DFT results

Task: estimate the HSE06 at r²SCAN's lattice result for Al on Ge's site next to interstitial H in rutile GeO2 (space group P42/mnm) (charge 0, C1 symmetry).
Answer: H–O bond length at the defect 0.979 angstrom, H...O separation between the hydrogen of the defect and the closest acceptor it points towards 1.978 angstrom and average distance between the defect Al atom and 4 neighboring O atoms 1.872 angstrom

Q: What does r²SCAN give for a vacancy of Sr next to interstitial H in tetragonal SrTiO3 (space group I4/mcm) (charge -1, Cs symmetry) (remark: the perfect host has unstable modes in r2SCAN)?
A: The H–O bond length at the defect is 0.968 angstrom, the H...O separation between the hydrogen of the defect and the closest acceptor it points towards is 2.571 angstrom and the net spin magnetic moment is 0 μB.